First-principles data

At the r2SCAN shifted to the HSE06 gap level, SrCa2IrO5 (space group Immm) shows a refractive index at long wavelengths of 3.43 and a refractive index at 589 nm of 1.42. At the r2SCAN+rVV10 shifted to the HSE06 gap level, KAg2NpCl8 (space group P-1) shows a refractive index at long wavelengths of 3.67. According to r2SCAN shifted to the HSE06 gap, Li3CeNp2S6 (space group C2/m) has a refractive index at long wavelengths of 2.49, an electronic permittivity of 6.25, a refractive index at 589 nm of 2.96, a birefringence at long wavelengths of 0.378, a birefringence at 589 nm of 0.913 and an onset of direct absorption at 1 per μm of 2.13 eV. According to r2SCAN+U shifted to the HSE06 gap, CoP2O7 (space group P2_1) has a refractive index at long wavelengths of 2.17, an electronic permittivity of 4.72, a birefringence at long wavelengths of 0.214, a birefringence at 589 nm of 0.360 and an onset of direct absorption at 1 per μm of 2.46 eV. According to r2SCAN+U shifted to the HSE06 gap, tetragonal spinel MnV2O4 (space group I4_1/a) has a refractive index at long wavelengths of 2.15, an electronic permittivity of 4.61, a refractive index at 589 nm of 2.26, a birefringence at long wavelengths of 0.082, a birefringence at 589 nm of 0.114 and a Abbe number of 8.9. At the r2SCAN+U+rVV10 shifted to the HSE06 gap level, Tl2Hg2NiCl8 (space group C2/m) shows a refractive index at long wavelengths of 2.02, an electronic permittivity of 4.08, a refractive index at 589 nm of 2.08, a birefringence at long wavelengths of 0.196, a birefringence at 589 nm of 0.221 and a Abbe number of 22. At the r2SCAN+U shifted to the HSE06 gap level, TbVO3 (space group P2_1/c) shows a refractive index at long wavelengths of 2.16, an electronic permittivity of 4.68, a refractive index at 589 nm of 2.25, a birefringence at long wavelengths of 0.109, a birefringence at 589 nm of 0.196 and a Abbe number of 13. At the r2SCAN+rVV10 shifted to the HSE06 gap level, C16H20Fe4MoN4O20 (space group I-42m) shows a refractive index at long wavelengths of 3.06, an electronic permittivity of 10.2, a refractive index at 589 nm of 1.74, a birefringence at long wavelengths of 2.206, a birefringence at 589 nm of 0.372 and an onset of direct absorption at 1 per μm of 0.44 eV. According to r2SCAN shifted to the HSE06 gap+SOC, CsAuBr2F (space group I4/mmm) has a refractive index at long wavelengths of 5.63 and a refractive index at 589 nm of 1.03. At the r2SCAN+rVV10 shifted to the HSE06 gap level, La7HgBr12 (space group R-3) shows a refractive index at long wavelengths of 4.91 and an onset of direct absorption at 10 per μm of 1.04 eV. At the r2SCAN+U shifted to the HSE06 gap level, KCuVCl5 (space group C2/c) shows a refractive index at long wavelengths of 2.11, an electronic permittivity of 4.49, a refractive index at 589 nm of 2.25, a birefringence at long wavelengths of 0.353, a birefringence at 589 nm of 0.733 and an onset of direct absorption at 1 per μm of 1.71 eV. At the r2SCAN shifted to the HSE06 gap level, SrAg2InF8 (space group P-1) shows a refractive index at long wavelengths of 2.69. At the r2SCAN+U+rVV10 shifted to the HSE06 gap level, Cs2Hg2NiBr8 (space group C2/m) shows a refractive index at long wavelengths of 1.92, an electronic permittivity of 3.70, a refractive index at 589 nm of 1.98, a birefringence at long wavelengths of 0.212, a birefringence at 589 nm of 0.239 and a Abbe number of 19. At the r2SCAN+rVV10 shifted to the HSE06 gap level, K3Y2USe6 (space group C2/m) shows a refractive index at long wavelengths of 2.36, an electronic permittivity of 5.59, a refractive index at 589 nm of 2.11, a birefringence at long wavelengths of 0.255, a birefringence at 589 nm of 0.103 and an onset of direct absorption at 1 per μm of 1.23 eV. At the r2SCAN+rVV10 shifted to the HSE06 gap level, GeNbSe4 (space group P2_1) shows a refractive index at long wavelengths of 3.26, an electronic permittivity of 10.7, a refractive index at 589 nm of 3.46, a birefringence at long wavelengths of 0.369, a birefringence at 589 nm of 0.973 and an onset of direct absorption at 1 per μm of 1.41 eV. According to r2SCAN+U shifted to the HSE06 gap, MgCoSi2O6 (space group C2/c) has a refractive index at long wavelengths of 1.71, an electronic permittivity of 2.91, a refractive index at 589 nm of 1.72, a birefringence at long wavelengths of 0.019, a birefringence at 589 nm of 0.020 and a Abbe number of 64.